Computed values

| crystal | space group | theory | result |
|---|---|---|---|
| CaLu3AlSiO9 | P21/c | HSE06 hybrid DFT | calculated min. direct gap 6.06 eV |
| S2Se2SnSr3 | Cm | HSE06 hybrid DFT | calculated min. direct gap 1.12 eV |
| zinc gallium tin nitride ZnGa2SnN4 | P-42m | HSE06 hybrid DFT | calculated min. direct gap 1.86 eV |
| sodium tin antimonide NaSnSb | P63mc | HSE06 hybrid DFT | calculated min. direct gap 0.85 eV; crystallographic density Dx 4.56 g/cm³; formation energy ΔEcp relative to the most competing phases -4 meV atom⁻¹ |